Computed values

rev-vdW-DF2 predicts that the dissociation step *CHCHC → *CHC + *CH on the (111) facet of Rh has a r‡(C–C), breaking bond of 2.00 angstrom, a ν‡ (magnitude of the imaginary frequency, fixed slab) of 486 cm^-1, a net atomic Bader charges summed over the adsorbate in the transition state of -0.58 e and a ZPVE correction to the forward barrier height of -0.11 eV.